Simulation summary

W on Al's site in AlSb (F-43m) (charge +1, 2 unpaired electrons, no free-carrier scattering) was studied in PBEsol (partly with r2SCAN force constants) + T-matrix and Boltzmann transport (remark: the same calculation in r2SCAN missed its lab check on dopants that give free carriers; the defect's scattering is probably a little low; leaves out scattering by the defect's spin or reorientation), where its lattice contribution to the thermal conductivity at room temperature with 1 × 10¹⁷ defects per cm³ equals 40.6 W/m-K, its phonon heat conductivity for 1 × 10¹⁸ defects per cubic centimetre at room temperature equals 39.5 W/m-K, its lattice thermal conductivity at room temperature for a defect concentration of 1 × 10¹⁹ cm⁻³ equals 32.6 W/m-K, its phonon thermal conductivity at room temperature and a defect density of 1 × 10²⁰ cm⁻³ equals 17.3 W/m-K and its κph (T = 300 K, n_def = 1 × 10²¹ cm⁻³) equals 6.22 W/m-K. Within HSE06 (partly with r2SCAN force constants) + T-matrix and Boltzmann transport, the point defect Sr(Si) in zinc-blende GeSi (ordered model, neutral, Sr relaxed off the site, like an interstitial beside a vacancy) (remark: the same calculation in r2SCAN missed its lab check; rough, as its electronic state depends on the k-points; the real, disordered material conducts heat much less well; rough, as an atom is too loosely held to be harmonic) is found to have a lattice contribution to the thermal conductivity at room temperature with 1 × 10¹⁷ defects per cm³ of 131 W/m-K, a phonon heat conductivity for 1 × 10¹⁸ defects per cubic centimetre at room temperature of 118 W/m-K, a lattice thermal conductivity at room temperature for a defect concentration of 1 × 10¹⁹ cm⁻³ of 74.7 W/m-K and a phonon thermal conductivity at room temperature and a defect density of 1 × 10²⁰ cm⁻³ of 27.1 W/m-K. Within PBEsol (partly with r2SCAN force constants) + T-matrix and Boltzmann transport, P on Se's site in zinc-blende ZnSe (F-43m) (charge -1, no free-carrier scattering, 1e20 defects/cm³) (remark: the same calculation in r2SCAN missed its lab check on dopants that give free carriers; the defect's scattering is probably a little low) is found to have a 300 K lattice thermal conductivity with phonon MFPs boundary-limited to 20 nm of 3.55 W/m-K, a 300 K lattice thermal conductivity with phonon MFPs boundary-limited to 100 nm of 7.01 W/m-K and a 300 K lattice thermal conductivity with phonon MFPs boundary-limited to 1000 nm of 12.3 W/m-K. Within HSE06 (partly with r2SCAN force constants) + T-matrix and Boltzmann transport, the point defect Y(Si) in 4H-SiC (P6₃mc) (4H polytype, quasi-cubic (k) Si site, neutral, 1 unpaired electron, 1e20 defects/cm³) (remark: the same calculation in r2SCAN missed its lab check; leaves out scattering by the defect's spin or reorientation; rough, as its electronic state depends on the k-points) is found to have a phonon thermal conductivity normal to the c-axis at room temperature of 149 W/m-K and a phonon thermal conductivity parallel to the c-axis at room temperature of 134 W/m-K.